formula, symmetry, case, method, remark, result
KLiSbTl, R3m, -, PET-OMAD-S (machine-learned potential), without LO-TO splitting, highest optical phonon frequency at Γ 353 cm-1
HLaS, P-6m2, external pressure of 3 GPa, DFT-HSE06, -, a-axis length 3.953 Å; c-axis length 3.887 Å; density ρ 5.429 g/cm^3; mean distance to the closest neighbouring atom 2.521 Å; shortest H–neighbor distance in the first coordination shell 2.282 Å; longest center-to-vertex distance in the H coordination polyhedron 2.282 Å
CGa4I6O, R3m, external pressure of 1 GPa, HSE06+D3, -, a-axis length 13.10 Å; c-axis length 8.051 Å; density ρ 4.447 g/cm^3; mean distance to the closest neighbouring atom 2.262 Å; average distance from the I site to the atoms in its nearest-neighbour shell 2.548 Å
HgS2Te3Zn4, R3m, +1% biaxial strain parallel to (0001), DFT-r2SCAN, -, calculated band-gap energy 0.00 eV
CsCu2RbSSe, Amm2, -, BLYP+D3, -, electron band mass 0.41 m₀
ordered Si0.5Sn0.5, P-3m1, -, DFT-HSE06, doubtful, calculated band-gap energy 0.90 eV
AlGeTa4, I422, -, PET-OMAD-S (machine-learned potential), -, second-order elastic constant C44 112.2 GPa; Poisson's ratio ν_H in the Hill approximation 0.286; longitudinal wave velocity of the polycrystalline aggregate 4.729 km s⁻¹; transverse sound velocity v_t of the polycrystalline aggregate 2.587 km s⁻¹; Debye temperature from elastic wave velocities 336.7 K
Al2LaMgNi2, P-3m1, using the MgLaNi2Ga2 cell parameters, MVS, -, calculated band-gap energy 0.00 eV
Co2Ga4Sc, R-3m, -, DFT-PBEsol, -, atomic volume 14.3 A^3/atom
BCaNO5, P3121, -, DFT-r2SCAN, -, ΔH_f -1.69 eV/atom
AlIn6N7, I4/mmm, -, PET-OMat-S (machine-learned potential), -, atomic volume 12.5 A^3/atom
Sr3V2O8, R-3m, -1.5% biaxial strain in the (0001) plane, DFT-HSE06, -, electron band mass 1.86 m₀
Ag2SiTe4Zn, I-4, -, DFT-r2SCAN, -, ΔH_f -0.24 eV/atom
HgGe2SnS4, Cmmm, -, DFT-r2SCAN, -, ΔH_f -0.16 eV/atom
BrCsO3U, P21/m, +1% axial strain in the [010] direction, DFT-PBEsol, without LO-TO splitting, highest optical phonon frequency at Γ 820 cm-1
Ag2MnSn, Fm-3m, using the MnPd2Sn cell parameters, optB86b-vdW+SOC, -, net magnetization 0.99 μB per atom
MgHgS2, Cm, -1% biaxial strain in the (001) plane, mTASK, -, calculated E_g (direct) 2.479 eV
AlGa7Se5Te3, P3m1, -0.75% biaxial strain parallel to (0001), rev-vdW-DF2, -, m_h* (harmonic average over directions) 0.183 m₀; strain energy E_s 1.049 meV atom⁻¹; average of the two in-plane principal stresses (tension taken as positive) -0.759 GPa
GeNi2, P63/mmc, -, DFT (LDA), -, DOS within ~0.2 eV of E_F 0.618 states/eV per atom
Co2S2SeSn, C2/m, -, PET-OMat-S (machine-learned potential), -, ΔH_f -0.32 eV/atom
SSb4Sc5, I4/mmm, -, PET-OMat-S (machine-learned potential), -, bulk modulus 67 GPa
As4Br2O6Sr, I4/mmm, -, rVV10, -, atomic volume 16.3 A^3/atom
Co3Cu6TiZr2, Fmmm, -1.6% biaxial strain parallel to (001), DFT-r2SCAN, -, longest center-to-vertex distance in the Ti coordination polyhedron 2.669 Å; out-of-plane strain ε_⊥ for the (001) orientation 2.334 %
HI2Sc, R3m, shear strain of +3% between the [1-100] and [0001] directions, HSE03, doubtful, electron band mass 1.00 m₀